Relaxed structures from a DFT study of Mg on Al's site next to Si on Al's site in LaAlO3 (R-3c)

They can include metastable forms, forms that only their symmetry keeps from distorting, and reference structures, such as a clean host or a free molecule. Many lattices were held, and may come from another functional. Learned potentials proposed many of the starting structures, and made any amorphous part.

A supercell with the defect (14 Al, 16 La, 1 Mg, 48 O and 1 Si atoms), relaxed in r2SCAN:
80
Lattice="0 -6.1994 8.7408 -5.3688 3.0997 8.7408 -5.3688 -3.0997 -8.7408" pbc="T T T"
La -5.352 -3.084 -5.485
Al -2.686 -1.551 -4.37
Al -8.053 -1.548 -4.366
O -5.248 -4.661 -3.273
O -6.811 -2.471 -3.271
O -4.126 -2.21 -3.305
Al -5.374 -3.102 -2.182
La -5.373 -6.234 -1.077
O -6.612 -4.007 -1.064
O -3.926 -3.72 -1.096
La -8.08 -1.522 -1.077
O -5.507 -1.542 -1.094
La -2.666 -1.544 -1.111
Al -2.691 -4.655 0
Mg -0.012 -0.009 0.011
O -6.812 -5.581 1.095
O -4.114 -5.272 1.077
O -7.887 -3.14 1.137
La -5.386 -3.116 1.078
O -9.446 -0.996 1.144
O -6.784 -0.657 1.068
O -5.205 -7.708 1.178
O -2.556 -3.052 1.163
O -4.086 -0.964 1.167
O -1.566 -0.719 1.155
Al -5.368 -6.185 2.2
Al -8.043 -1.562 2.198
Si -2.699 -1.555 2.194
O -5.522 -4.614 3.25
O -1.31 -2.152 3.224
O -2.839 -0.067 3.233
O -8.203 0.026 3.247
O -6.629 -7.106 3.311
O -3.936 -6.799 3.306
La -8.069 -4.66 3.281
La -2.67 -4.671 3.283
O -9.303 -2.454 3.334
O -3.868 -2.415 3.263
O -6.6 -2.159 3.281
La -5.394 0.024 3.282
Al -5.38 -3.101 4.377
Al -0.003 -3.107 4.376
O -4.126 -4.036 5.445
O -6.816 -3.744 5.431
O -1.458 -3.737 5.402
O -6.815 0.585 5.439
O -4.115 0.881 5.411
O -7.9 -6.208 5.462
La -5.372 -6.213 5.471
O -2.533 -6.228 5.496
O -9.504 -4.023 5.479
La -8.075 -1.558 5.471
O -5.203 -1.581 5.487
La -2.675 -1.541 5.49
Al -8.043 -4.646 6.549
Al -2.7 -4.64 6.547
Al -5.375 -0.018 6.544
O -9.228 -5.533 7.641
O -6.591 -5.269 7.627
O -1.31 -5.212 7.616
O -8.199 -3.081 7.632
O -2.867 -3.065 7.611
O -5.554 1.503 7.567
O -3.938 -5.559 7.688
La -5.381 -3.098 7.659
O -6.627 -0.911 7.689
O -3.93 -0.611 7.653
Al -5.372 -6.196 8.739
Al -2.687 -1.55 8.742
La -8.086 -4.665 9.817
La -2.672 -4.642 9.814
O -4.127 -2.206 9.807
La -5.346 0.011 9.817
O -5.219 -4.672 9.856
O -6.817 -2.464 9.852
Al -5.373 -3.101 10.929
O -3.929 -3.75 12
O -5.509 -1.527 11.995
O -6.618 -3.985 12.053
La -5.365 -3.105 14.252

A supercell with the defect (14 Al, 16 La, 1 Mg, 48 O and 1 Si atoms), relaxed in HSE06:
80
Lattice="0 -6.1994 8.7408 -5.3688 3.0997 8.7408 -5.3688 -3.0997 -8.7408" pbc="T T T"
La -5.352 -3.082 -5.486
Al -2.686 -1.551 -4.37
O -5.23 -4.675 -3.256
O -6.831 -2.503 -3.27
O -4.148 -2.2 -3.323
Al -5.374 -3.103 -2.183
La -5.372 -6.228 -1.079
O -3.906 -3.688 -1.098
La -8.075 -1.52 -1.077
O -5.526 -1.531 -1.109
La -2.667 -1.545 -1.111
O -6.591 -4.02 -1.049
Al -2.692 -4.656 -0.002
Mg -0.011 -0.009 0.009
O -6.805 -0.645 1.048
O -6.831 -5.617 1.093
O -4.135 -5.26 1.058
La -5.385 -3.118 1.08
O -9.465 -1.034 1.144
O -1.591 -0.711 1.137
O -5.181 -7.721 1.199
O -7.865 -3.155 1.155
O -2.538 -3.061 1.182
O -4.105 -0.998 1.171
Al -5.367 -6.187 2.199
Al -8.045 -1.563 2.196
Si -2.699 -1.555 2.193
O -5.544 -4.601 3.231
O -1.294 -2.115 3.22
O -2.857 -0.059 3.214
O -8.224 0.041 3.226
O -6.608 -7.118 3.329
O -3.915 -6.763 3.309
La -8.068 -4.659 3.28
La -2.668 -4.665 3.282
O -3.844 -2.424 3.279
O -6.581 -2.125 3.28
La -5.391 0.025 3.28
O -9.282 -2.466 3.353
Al -8.052 -7.746 4.375
Al -5.383 -3.102 4.377
Al -0.003 -3.109 4.377
O -4.147 -4.071 5.444
O -6.84 -3.732 5.412
O -1.481 -3.726 5.381
O -6.835 0.548 5.436
O -4.136 0.891 5.39
O -7.88 -6.22 5.478
La -5.372 -6.217 5.47
O -2.511 -6.242 5.516
O -9.527 -4.059 5.48
La -8.079 -1.562 5.469
O -5.183 -1.595 5.505
La -2.676 -1.543 5.487
Al -8.043 -4.648 6.549
Al -2.698 -4.64 6.547
Al -5.376 -0.017 6.544
O -5.576 1.517 7.543
O -6.567 -5.235 7.623
O -1.29 -5.174 7.615
O -8.218 -3.069 7.614
O -2.89 -3.052 7.592
O -3.915 -5.573 7.707
O -9.201 -5.544 7.66
La -5.379 -3.094 7.656
O -6.606 -0.921 7.709
O -3.91 -0.576 7.653
Al -5.372 -6.194 8.737
Al -2.687 -1.551 8.741
La -8.085 -4.666 9.817
La -2.677 -4.647 9.815
O -4.149 -2.195 9.789
La -5.349 0.006 9.818
O -5.199 -4.684 9.871
O -6.839 -2.497 9.853
Al -5.373 -3.101 10.928
O -3.908 -3.718 11.998
O -5.528 -1.513 11.976
O -6.595 -3.995 12.071
La -5.367 -3.11 14.251

A supercell with the defect (14 Al, 16 La, 1 Mg, 48 O and 1 Si atoms), relaxed in PBEsol:
80
Lattice="0 -6.1994 8.7408 -5.3688 3.0997 8.7408 -5.3688 -3.0997 -8.7408" pbc="T T T"
La -5.348 -3.074 -5.485
Al -2.686 -1.55 -4.37
O -4.154 -2.27 -3.381
O -6.83 -2.528 -3.287
O -5.273 -4.728 -3.181
Al -5.374 -3.103 -2.183
O -5.481 -1.484 -1.178
La -5.366 -6.219 -1.084
O -3.903 -3.664 -1.085
La -8.076 -1.509 -1.078
La -2.666 -1.543 -1.111
O -6.589 -3.949 -0.994
Al -2.69 -4.652 -0.001
Mg -0.012 -0.009 0.011
O -4.144 -5.336 0.998
O -6.813 -0.717 0.991
O -6.831 -5.65 1.071
La -5.391 -3.125 1.079
O -9.468 -1.067 1.12
O -1.592 -0.78 1.075
O -7.897 -3.21 1.233
O -4.115 -1.02 1.16
O -5.217 -7.781 1.28
O -2.584 -3.115 1.25
Al -5.368 -6.186 2.202
Al -8.043 -1.563 2.197
Si -2.7 -1.555 2.193
O -2.813 -0.001 3.144
O -8.188 0.095 3.15
O -5.505 -4.549 3.157
O -1.288 -2.091 3.236
O -3.912 -6.73 3.329
La -8.065 -4.657 3.283
La -2.668 -4.66 3.283
O -3.844 -2.354 3.341
O -6.579 -2.093 3.299
La -5.391 0.033 3.277
O -6.604 -7.038 3.39
O -9.277 -2.391 3.408
Al -5.379 -3.102 4.373
Al -0.004 -3.107 4.376
Al -2.685 1.549 4.376
O -6.846 -3.807 5.349
O -1.488 -3.795 5.328
O -4.143 0.815 5.335
O -4.151 -4.101 5.428
O -6.841 0.516 5.419
La -5.377 -6.224 5.475
O -9.528 -4.085 5.466
La -8.078 -1.57 5.471
La -2.678 -1.545 5.489
O -7.931 -6.276 5.558
O -2.548 -6.292 5.588
O -5.219 -1.647 5.578
Al -8.042 -4.646 6.55
Al -2.7 -4.64 6.548
Al -5.375 -0.016 6.543
O -8.168 -3.016 7.541
O -2.858 -3 7.521
O -5.544 1.575 7.469
O -6.56 -5.212 7.633
O -1.283 -5.141 7.637
O -9.196 -5.468 7.729
La -5.376 -3.089 7.657
O -3.908 -0.542 7.674
O -3.905 -5.505 7.764
O -6.596 -0.847 7.767
Al -5.37 -6.196 8.74
Al -2.688 -1.551 8.742
O -4.154 -2.265 9.733
La -8.088 -4.668 9.815
La -2.675 -4.653 9.816
O -6.844 -2.519 9.844
La -5.35 -0.003 9.822
O -5.245 -4.729 9.938
Al -5.373 -3.101 10.929
O -5.484 -1.462 11.906
O -3.905 -3.695 12.012
O -6.585 -3.923 12.135
La -5.37 -3.115 14.249

A supercell with the defect (14 Al, 16 La, 1 Mg, 48 O and 1 Si atoms), relaxed in RPBE:
80
Lattice="0 -6.1994 8.7408 -5.3688 3.0997 8.7408 -5.3688 -3.0997 -8.7408" pbc="T T T"
La -5.351 -3.089 -5.467
Al -2.687 -1.551 -4.366
O -6.692 -2.452 -3.4
O -4.016 -2.47 -3.354
O -5.385 -4.784 -3.095
Al -5.373 -3.1 -2.18
O -5.358 -1.425 -1.252
La -5.368 -6.239 -1.082
La -8.086 -1.533 -1.066
La -2.664 -1.55 -1.097
O -6.74 -3.72 -1.015
O -4.039 -3.742 -0.974
Al -8.055 -4.649 0.005
Al -2.686 -4.65 0
Al -5.374 0.003 0.007
Mg -0.015 -0.005 0.016
O -6.692 -5.57 0.962
O -4.002 -5.547 1.02
O -9.33 -0.988 1.006
O -6.663 -0.926 1.03
O -3.968 -0.937 1.042
La -5.388 -3.109 1.071
O -1.44 -0.993 1.107
O -8.007 -3.264 1.315
O -2.711 -3.177 1.34
O -5.346 -7.837 1.368
Al -5.37 -6.185 2.205
Al -8.041 -1.561 2.2
Si -2.698 -1.558 2.196
O -5.388 -4.492 3.08
O -8.082 0.148 3.079
O -2.694 0.064 3.056
La -8.065 -4.669 3.295
La -2.676 -4.679 3.294
O -3.992 -2.142 3.318
La -5.389 0.02 3.281
O -6.75 -6.822 3.375
O -4.042 -6.802 3.434
O -9.427 -2.179 3.375
O -6.714 -2.168 3.417
O -1.429 -2.174 3.358
Al -5.375 -3.106 4.377
Al -0.001 -3.103 4.376
Al -2.689 1.55 4.383
O -9.376 -3.998 5.344
O -4.012 -4.018 5.326
O -6.713 0.593 5.328
O -6.691 -4.03 5.381
O -1.336 -4.003 5.367
O -4.002 0.604 5.36
La -5.377 -6.206 5.482
La -8.068 -1.548 5.467
La -2.68 -1.534 5.486
O -8.056 -6.339 5.658
O -2.662 -6.341 5.663
O -5.335 -1.702 5.66
Al -5.373 -0.014 6.548
Al -8.045 -4.641 6.555
Al -2.702 -4.638 6.553
O -5.411 1.635 7.395
O -8.031 -2.948 7.457
O -2.74 -2.944 7.451
O -4.063 -5.289 7.734
O -9.364 -5.225 7.704
La -5.378 -3.106 7.673
O -6.72 -5.297 7.764
O -1.427 -5.225 7.752
O -6.733 -0.631 7.755
O -4.044 -0.624 7.784
O -6.708 -2.44 9.743
La -8.09 -4.654 9.811
La -2.664 -4.635 9.813
O -4.013 -2.468 9.764
La -5.347 0.011 9.828
O -5.358 -4.782 10.018
Al -5.372 -3.102 10.935
O -5.38 -1.408 11.834
O -4.045 -3.764 12.135
O -6.719 -3.737 12.114
La -5.367 -3.093 14.239
